Simulation summary

## GaN, $\mathrm{Ca_{Ga}}$–$\mathrm{V_{N}}$ complex, charge +1, spin 1/2, about Cs symmetry, nucleus: Ga with 4 N at 1.92 to 1.98 Å, 3.02 Å from the atom with the most spin, mean of 2 alike
HSE06 results
C$_{Q}$(⁶⁹Ga): 12.3 MHz
EFG asymmetry parameter η: 0.66
local spin population from Voronoi analysis: 0.004 electrons
net s-electron spin within the atom's projector augmented-wave sphere: 0.001 electrons
spin-up minus spin-down p occupation in the atom's PAW sphere: 0.002 electrons
integrated d spin density inside the atomic PAW sphere: 0.001 electrons